First-principles data

With DFT-PBEsol, we obtain for MoNb (#221) a bulk modulus B of 235 GPa.